r2SCAN run on Ga2O (gallium(I) oxide) [P4/nmm, tetragonal] finished: magnetization M = 0.0 μB per atom
r2SCAN run on Al2SrBa2N4 [P2_1/c, monoclinic] finished: magnetization M = 0.0 μB per atom
r2SCAN run on Pt3Fe13 [Amm2, orthorhombic] finished: magnetization M = 2.4 μB per atom
r2SCAN+U+rVV10 run on ordered MnSn0.5Si0.5O3 [I4_1/acd, tetragonal] (remark: the magnetic order is undecided) finished: magnetization M = 0.0 μB per atom
r2SCAN run on Fe16Nb15Sb16 [P-42m, tetragonal] (remark: the magnetic order is undecided) finished: magnetization M = 0.0 μB per atom
r2SCAN run on NbCo2SrN3 [Cmcm, orthorhombic] (remark: the magnetic order is undecided) finished: magnetization M = 0.0 μB per atom
PBEsol run on orthorhombic TcSrO3 finished: magnetization M = 0.0 μB per atom
r2SCAN run on Fe3Al2B2 [Cmmm] (remark: the magnetic order is undecided) finished: magnetization M = 0.0 μB per atom